First-principles data

amorphous SiO2 with 4.1 OH per nm², band of the O-H stretch of hydrogen-bonded OH bonded to Si (the lower in wavenumber of 2 such; one mode per cell) at the reacting site before the step O-H* + Hf(NEtMe)4 → O-Hf(NEtMe)3* + HNEtMe, 1.5 nm² cell / rev-vdW-DF2 (remark: not checked against measurements; one small patch, and a learned potential made the glass) / IIR per cell (E ⊥ surface) 0.0 km/mol
β-Si3N4(0001) with 6.0 NH2 and 6.0 NH per nm², band of the symmetric N-C stretch of CH3 bonded to N (mixed with the rock of CH3 bonded to N; 2 modes per cell) at the reacting site after the step N-H* + SiMe2(NMe2)2 → N-SiMe(NMe2)2* + CH4, 1.5 nm² cell / r2SCAN+rVV10 (remark: not checked against measurements; the product may have lower forms) / IIR per cell (E ⊥ surface) 41 km/mol